the lanthanum silver tin sulfide La3AgSnS7 (P6_3) (constrained to the La3AgGeS7 lattice) was studied in r²SCAN, where its average nearest-neighbor distance equals 2.537 Å and its average nearest-neighbor distance at the 4-coordinate Sn site equals 2.384 Å.